Sr2ZrTaO6 (space group Fm-3m), -0.5% axial strain in the [110] direction by PET-OMat-S (machine-learned potential) => mean atomic volume 14.0 A^3/atom
U2Ni2In (space group P4/mbm), +1.6% biaxial strain in the (001) plane by PET-OMat-S (machine-learned potential) => mean atomic volume 19.3 A^3/atom